First-principles data

formula, system, functional, remark, result
oxygen vacancy (V_O) in amorphous indium gallium zinc oxide with In:Ga:Zn = 1:2:1, "electron chemical potential at the CBM, ½O2 as the reservoir", r2SCAN meta-GGA, a learned potential made the glass; not checked against measurements, "sample-to-sample standard deviation of the lowest-energy-site formation energy, charge state +2 0.29 eV; sample-to-sample standard deviation of the lowest-energy-site formation energy, charge state 0 0.15 eV"
hydrogen interstitial (H_i) in a-In-Ga-Zn-O with In:Ga:Zn = 3:2:1, "electron chemical potential at the CBM, ½H2 as the reservoir", HISS, a learned potential made the glass; not checked against measurements, "sample-to-sample standard deviation of the lowest-energy-site formation energy, charge state +1 0.17 eV; inter-sample SD of ΔEf at the energetically preferred site in the -1 charge state (only the hydride included in the -1 state) 0.19 eV"
oxygen vacancy (V_O) in amorphous indium gallium zinc oxide with In:Ga:Zn = 1:1:4, "electron chemical potential at the CBM, ½O2 as the reservoir", HSE06 hybrid DFT, a learned potential made the glass; not checked against measurements, "sample-to-sample standard deviation of the lowest-energy-site formation energy, charge state +2 0.16 eV; sample-to-sample standard deviation of the lowest-energy-site formation energy, charge state 0 0.19 eV"
oxygen vacancy in amorphous InGaZnO4 (cooling rate 3 K/ps), "electron chemical potential at the CBM, ½O2 as the reservoir", DD-PBE0, a learned potential made the glass; not checked against measurements, "sample-to-sample standard deviation of the lowest-energy-site formation energy, charge state +2 0.23 eV; sample-to-sample standard deviation of the lowest-energy-site formation energy, charge state 0 0.16 eV"
a-In2O3 containing one V_O, "electron chemical potential at the CBM, ½O2 as the reservoir", DD-PBE0, a learned potential made the glass; not checked against measurements, "sample-to-sample standard deviation of the lowest-energy-site formation energy, charge state +2 0.17 eV; sample-to-sample standard deviation of the lowest-energy-site formation energy, charge state 0 0.18 eV"
hydrogen interstitial (H_i) in amorphous Ga-Zn oxide with Ga:Zn = 1:5, "electron chemical potential at the CBM, ½H2 as the reservoir", r2SCAN meta-GGA, a learned potential made the glass; not checked against measurements, "sample-to-sample standard deviation of the lowest-energy-site formation energy, charge state +1 0.12 eV; inter-sample SD of ΔEf at the energetically preferred site in the -1 charge state (only the hydride included in the -1 state) 0.28 eV"
oxygen vacancy (V_O) in amorphous indium gallium zinc oxide with In:Ga:Zn = 3:1:1, "electron chemical potential at the CBM, ½O2 as the reservoir", HSE06 (relaxed in HSE06), a learned potential made the glass; not checked against measurements, "sample-to-sample standard deviation of the lowest-energy-site formation energy, charge state +2 0.36 eV; sample-to-sample standard deviation of the lowest-energy-site formation energy, charge state 0 0.14 eV"
hydrogen interstitial (H_i) in amorphous In-Zn oxide with In:Zn = 2:1, "electron chemical potential at the CBM, ½H2 as the reservoir", DD-PBE0, a learned potential made the glass; not checked against measurements, "sample-to-sample standard deviation of the lowest-energy-site formation energy, charge state +1 0.20 eV; inter-sample SD of ΔEf at the energetically preferred site in the -1 charge state (only the hydride included in the -1 state) 0.19 eV"
an O vacancy in amorphous In-Ga-Zn oxide (In:Ga:Zn = 2:1:2), "Fermi level at the conduction band minimum, against ½O2", r2SCAN meta-GGA, a learned potential made the glass; not checked against measurements, "sample-to-sample standard deviation of the lowest-energy-site formation energy, charge state +2 0.15 eV; sample-to-sample standard deviation of the lowest-energy-site formation energy, charge state 0 0.14 eV"
an O vacancy in amorphous Ga-Zn oxide (Ga:Zn = 5:1), "Fermi level at the conduction band minimum, against ½O2", r2SCAN meta-GGA, a learned potential made the glass; not checked against measurements, "sample-to-sample standard deviation of the lowest-energy-site formation energy, charge state +2 0.24 eV; sample-to-sample standard deviation of the lowest-energy-site formation energy, charge state 0 0.19 eV"
hydrogen interstitial (H_i) in a-In-Ga-Zn-O with In:Ga:Zn = 2:2:1, "electron chemical potential at the CBM, ½H2 as the reservoir", HISS, a learned potential made the glass; not checked against measurements, "sample-to-sample standard deviation of the lowest-energy-site formation energy, charge state +1 0.20 eV; inter-sample SD of ΔEf at the energetically preferred site in the -1 charge state (only the hydride included in the -1 state) 0.30 eV"